the V-Ir compound V₃Ir [Fm3̄m] was studied in r²SCAN, where its electron-phonon coupling constant λ equals 0.371 and its electrons' mean free path at 300 K equals 6.804 nm. L21 HfNi₂Sn was studied in r²SCAN, where its electron-phonon coupling constant λ equals 0.526 and its electrons' mean free path at 300 K equals 4.090 nm. NbW [Cmmm] was studied in r²SCAN, where its electron-phonon coupling constant λ equals 0.300 and its electrons' mean free path at 300 K equals 14.22 nm. Within r²SCAN, TaW₃B₄ (tantalum tungsten boride) [Pmm2] is found to have an electron-phonon coupling constant λ of 0.520 and an electrons' mean free path at 300 K of 7.689 nm. Within GGA-PBEsol, the Ti-Cu-Al compound Ti₂CuAl₃ [Cmmm] (on the lattice of Ti2PtAl3) is found to have an electron-phonon coupling constant λ of 0.201 and an electrons' mean free path at 300 K of 8.696 nm. Within GGA-PBEsol, the Ta-W-Mo-Co compound TaW₂MoCo₂ [Fmm2] (on the lattice of TaNb2MoCo2) is found to have an electron-phonon coupling constant λ of 0.716 and an electrons' mean free path at 300 K of 1.780 nm. Within r²SCAN, the Ti-W-Ru compound TiW₂Ru [Immm] is found to have an electron-phonon coupling constant λ of 0.356 and an electrons' mean free path at 300 K of 10.20 nm. Y3Zr [Pmm2] was studied in r²SCAN, where its electron-phonon coupling constant λ equals 0.683 and its electrons' mean free path at 300 K equals 1.982 nm. Within r²SCAN, the Ti-Ga-Sn compound Ti₄GaSn [C2/m] is found to have an electron-phonon coupling constant λ of 0.253 and an electrons' mean free path at 300 K of 6.087 nm. the Sc-Pd-Sn compound ScPdSn [F4̄3m] was studied in r²SCAN, where its electron-phonon coupling constant λ equals 0.474 and its electrons' mean free path at 300 K equals 4.529 nm. the Pt-Ga compound Pt₇Ga [Fm3̄m] (on the lattice of Rh7Ga) was studied in GGA-PBEsol, where its electron-phonon coupling constant λ equals 0.359 and its electrons' mean free path at 300 K equals 5.974 nm. Within r²SCAN, TiP-type zirconium monoarsenide [P6₃/mmc] (+3.6% shear strain between [11-20] and [0001]) is found to have an electron-phonon coupling constant λ of 0.256 and an electrons' mean free path at 300 K of 7.395 nm.